Within DFT-HSE06, a complex of tin replacing hafnium and the nitrogen interstitial in monoclinic hafnia (P2₁/c) (charge 0, spin 1/2, about C1 symmetry, nucleus: Hf with 6 O at 2.03 to 2.23 Å and 1 N at 2.41 Å, 2.41 Å from the atom with the most spin) (remark: the isotropic part lacks core polarization) is found to have an isotropic ¹⁷⁷Hf hyperfine coupling a of 40.4 MHz and an axial ¹⁷⁷Hf hyperfine coupling b (A∥ = a + 2b) of 5.47 MHz.